* Br6 Cs2 In1 Np1 (Pmmn, #59): r²SCAN+U Bader volume averaged over Cs sites 42.4 Å³, Bader volume averaged over In sites 31.6 Å³, Bader volume averaged over Np sites 21.9 Å³, Bader volume averaged over Br sites 43.6 Å³
* Co2 Ni1 Ti2 (Cmcm, #63): r²SCAN μ0M 0.058 T, spin polarization at the Fermi level -42 %
* zirconium thallium carbide MAX phase: r²SCAN N(EF) 0.28 per eV per atom
* Ba2 H1 O6 Re1 (Cm, #8): r²SCAN mean net atomic charge of Ba from Bader analysis 1.65 e, mean net atomic charge of Re from Bader analysis 3.03 e, mean net atomic charge of O from Bader analysis -1.15 e, mean net atomic charge of H from Bader analysis 0.58 e